With PBEsol, we obtain for FeNbF6 (Fm-3m) a DOS near EF (about ±0.4 eV) of 0.566 states/eV per atom, a spin polarization near EF of -98.70 % and a maximum atom-resolved spin moment of 3.456 μ_B.
Calculations on the Mo_i⁰ defect in tetragonal Zr4MoIn3 (P4/mmm) (32-atom host supercell) with r²SCAN+SOC yield a DOS near EF (about ±0.4 eV) of 0.560 states/eV per atom.